an O vacancy with added F near the interface of amorphous HfO2 on amorphous SiO2, 0.3 Å into the amorphous HfO2 from interface 1; r2SCAN meta-GGA (remark: one site in one model; its depth differs with its charge; the same calculation in HSE06 missed its lab check); transition level above valence band of amorphous HfO2 (+1/-1) 2.88 eV
interstitial H near the interface of amorphous HfO2 on amorphous Al2O3, 4.5 Å into the amorphous HfO2 from interface 2, bonded to 1 O at charge +1, bonded to 2 Hf at charge -1; HSE06 hybrid DFT (remark: one site in one model; a metastable level; the H stays a proton, with its electrons on the stack's own atoms; this method missed its lab check); transition level above valence band of amorphous HfO2 (+1/0) 4.79 eV; transition level below conduction band of amorphous HfO2 (+1/0) 0.77 eV; transition level above valence band of amorphous Al2O3 (+1/0) 4.53 eV; transition level below conduction band of amorphous Al2O3 (+1/0) 0.91 eV